| Crystal | Symmetry | Functional | Remark | Result |
|---|---|---|---|---|
| Y3IrAl3Si2 | P-62m | DFT (PBE) | - | volume 19.4 Å^3/atom |
| Rb<sub>3</sub>MoI<sub>3</sub>Br<sub>3</sub> | P6<sub>3</sub> | r2SCAN+rVV10 | - | largest atomic magnetic moment 2.19 μ_B; magnetization 0.00 T; energy by which FM order is favored over the best competing order -2 meV per magnetic atom |
| TlAlSe2 | I4/mcm | r2SCAN+rVV10 | - | mass per unit volume 6.25 g cm⁻³; formation energy with respect to competing phases -71 meV per atom; cohesive energy of the solid 3.75 eV per atom |
| LiNiFe<sub>2</sub>O<sub>4</sub> | I-4m2 | r2SCAN meta-GGA | the magnetic order is undecided | largest atomic magnetic moment 3.71 μ_B; magnetization 0.00 T; Fermi-level spin polarization magnitude 0.0 % |
| Sr<sub>2</sub>Lu<sub>6</sub>O<sub>11</sub> | P1 | r2SCAN meta-GGA | - | net magnetic moment μ 0.00 μ_B/atom |
| EuPdIn | Pnma | DFT (PBE) | - | largest atomic magnetic moment 6.72 μ_B; magnetization 0.00 T; Fermi-level spin polarization magnitude 0.0 %; energy by which FM order is favored over the best competing order -1 meV per magnetic atom |
| Ni<sub>10</sub>O<sub>11</sub> | C2/m | r2SCAN+U | - | net magnetic moment μ 0.00 μ_B/atom |
| NbTeSCl2 | Cm | r2SCAN+rVV10 | - | calculated offset of the lowest direct gap above the band gap E<sub>g</sub> in a free-standing single layer 0.00 eV; monolayer ionization potential 5.48 eV; vacuum level offset ΔE<sub>vac</sub> between the two sides of an isolated layer 0.72 eV; calculated bandgap difference ΔE<sub>g</sub> (isolated layer minus bulk crystal) 0.42 eV; areal magnetization of an isolated monolayer 0 μB per nm² |
| RhSn<sub>4</sub> | R-3m | DFT (PBE) | - | mass per unit volume 7.62 g cm⁻³; formation energy with respect to competing phases 79 meV per atom; cohesive energy of the solid 3.86 eV per atom; DOS at E<sub>F</sub> 0.61 per eV per atom |
| NaLuW<sub>2</sub>O<sub>8</sub> | C2/c | DFT (PBEsol) | - | net magnetic moment μ 0.00 μ_B/atom |
| FeCoRhGa | F-43m | r2SCAN meta-GGA | - | mass per unit volume 9.47 g cm⁻³; formation energy with respect to competing phases 68 meV per atom; cohesive energy of the solid 4.82 eV per atom; DOS at E<sub>F</sub> 0.19 per eV per atom |
| CeTh | P4/nmm | r2SCAN meta-GGA | - | mass per unit volume 10.27 g cm⁻³; formation energy with respect to competing phases 25 meV per atom; cohesive energy of the solid 4.93 eV per atom; DOS at E<sub>F</sub> 1.84 per eV per atom |